Computed values

According to HSE06, Co$_2$MnNi$_9$ (space group P4/mmm, tetragonal) (P = 4 GPa) has a computed bandgap energy of 0.00 eV.
At the SCAN level, HfO$_8$Ti$_2$V (space group C222, orthorhombic) (+0.8% (100) biaxial strain) shows a computed bandgap energy of 0.49 eV.